Simulation summary

In2NiPdTi2Zn2 (space group P-4m2, #115) by HSE06 (remark: without LO-TO splitting) → highest phonon wavenumber at q = 0 (without LO–TO splitting) 258 cm-1